Simulation summary

Methoxo(methyl)bis(methylcyclopentadienyl)hafnium adsorbed on a full inhibitor layer of butanal (bound by butanal → C4H7O* + ½ H2; 3.8 per nm²), less one molecule per cell, on bare Ru(0001) surface (1.57 nm² cell) was studied in transition-state theory on optB88-vdW//r2SCAN+rVV10 (remark: not checked against measurements; with estimated vibrations), where its Arrhenius activation energy of molecular desorption at 250 °C equals 1.16 eV, its log10(k_des/s⁻¹) for molecular desorption at 150 °C equals 5.0, its log10(k_des/s⁻¹) for molecular desorption at 250 °C equals 7.6 and its log10(k_des/s⁻¹) for molecular desorption at 350 °C equals 9.4.
SnCl4 adsorbed on dried amorphous SiO2, with strained, exposed Si and 1.4 free OH per nm² (1.45 nm² cell) was studied in transition-state theory on HSE06-D3(BJ)//r2SCAN+rVV10 (remark: not checked against measurements; one patch of a glass that a learned potential made; the slab has a lower form), where its Arrhenius activation energy of molecular desorption at 250 °C equals 0.85 eV, its log10(k_des/s⁻¹) for molecular desorption at 150 °C equals 6.8, its log10(k_des/s⁻¹) for molecular desorption at 250 °C equals 8.7, its log10(k_des/s⁻¹) for molecular desorption at 350 °C equals 10.0 and its log10(k_des/s⁻¹) for molecular desorption at 450 °C equals 10.9.
Triethylaluminium adsorbed on a full inhibitor layer of aniline (bound by aniline → C6H6N* + ½ H2; 2.0 per nm²) on bare W(110) surface (1.48 nm² cell) was studied in transition-state theory on rev-vdW-DF2//r2SCAN+rVV10 (remark: not checked against measurements; the inhibitors move aside, over an unknown barrier; with estimated vibrations), where its Arrhenius activation energy of molecular desorption at 250 °C equals 1.83 eV, its log10(k_des/s⁻¹) for molecular desorption at 150 °C equals -1.4, its log10(k_des/s⁻¹) for molecular desorption at 250 °C equals 2.8 and its log10(k_des/s⁻¹) for molecular desorption at 350 °C equals 5.6.
Within transition-state theory on HSE06-D3(BJ)//r2SCAN+rVV10, acetic acid adsorbed on β-Si₃N₄(0001) with mixed OH/NH termination (6.0 and 6.0 groups per nm², respectively) (1.50 nm² cell) (remark: not checked against measurements; the slab has a lower form) is found to have an Arrhenius activation energy of molecular desorption at 250 °C of 0.68 eV, a log10(k_des/s⁻¹) for molecular desorption at 150 °C of 8.5, a log10(k_des/s⁻¹) for molecular desorption at 250 °C of 10.1, a log10(k_des/s⁻¹) for molecular desorption at 350 °C of 11.2 and a log10(k_des/s⁻¹) for molecular desorption at 450 °C of 11.9.
(dimethylamino)trimethylsilane adsorbed on amorphous HfO₂ with no terminating surface groups (1.19 nm² cell) was studied in transition-state theory on r2SCAN+rVV10 (remark: one patch of a glass that a learned potential made), where its Arrhenius activation energy of molecular desorption at 250 °C equals 1.66 eV, its log10 of the desorption prefactor of the molecularly adsorbed species in s⁻¹ at 250 °C equals 19.0, its log10(k_des/s⁻¹) for molecular desorption at 150 °C equals -0.8, its log10(k_des/s⁻¹) for molecular desorption at 250 °C equals 3.0, its log10(k_des/s⁻¹) for molecular desorption at 350 °C equals 5.6 and its log10(k_des/s⁻¹) for molecular desorption at 450 °C equals 7.4.
Mo(C6H6)2 adsorbed on a full inhibitor layer of acetic acid (bound by AcOH → C2H3O2* + ½ H2; 5.6 per nm²), less one molecule per cell, on clean TiN(100) surface (1.78 nm² cell) was studied in transition-state theory on r2SCAN+rVV10 (remark: not checked against measurements; a structure isn't fully relaxed; with estimated vibrations), where its Arrhenius activation energy of molecular desorption at 250 °C equals 0.97 eV, its log10 of the desorption prefactor of the molecularly adsorbed species in s⁻¹ at 250 °C equals 16.4, its log10(k_des/s⁻¹) for molecular desorption at 150 °C equals 4.9, its log10(k_des/s⁻¹) for molecular desorption at 250 °C equals 7.1 and its log10(k_des/s⁻¹) for molecular desorption at 350 °C equals 8.6.
Bis(tert-butylimido)bis(dimethylamido)molybdenum adsorbed on a full inhibitor layer of ethanol (bound by EtOH + OH* → C2H5O* + H2O; 5.4 per nm²) on amorphous Al₂O₃ surface bearing 7.2 OH groups per nm² (1.11 nm² cell) was studied in transition-state theory on ωB97M-V//r2SCAN+rVV10 (remark: not checked against measurements; crowded by its periodic images; one patch of a glass that a learned potential made; the slab has a lower form; with estimated vibrations), where its Arrhenius activation energy of molecular desorption at 250 °C equals 0.85 eV, its log10(k_des/s⁻¹) for molecular desorption at 150 °C equals 9.6, its log10(k_des/s⁻¹) for molecular desorption at 250 °C equals 11.5 and its log10(k_des/s⁻¹) for molecular desorption at 350 °C equals 12.8.